Computed values

Formula & Case & Theory & mag. moment on the Cl (atomic spheres, 13.01 fs) [μ_B] & mag. moment on the Cl (atomic spheres, 24.18 fs) [μ_B] & mag. moment on the Cl (atomic spheres, 39.81 fs) [μ_B] & mag. moment on the Cl (atomic spheres, 55.18 fs) [μ_B] & mag. moment on the Cl (atomic spheres, 76.79 fs) [μ_B] & mag. moment on the Cl (atomic spheres, 100.16 fs) [μ_B] \\
\hline
clean NiAl(110) surface after addition of 4.3 Cl/nm² & recoil ejection of Cl from the surface, kick along the outward normal to the Cl atom, which has 1 Cl-Ni and 1 Cl-Al bonds to the surface and is outermost, 0.92 nm² cell at 0 K, one trajectory after a recoil of 4.006 eV & r2SCAN molecular dynamics & 0.00 & 0.00 & 0.00 & 0.00 & 0.00 & 0.37 \\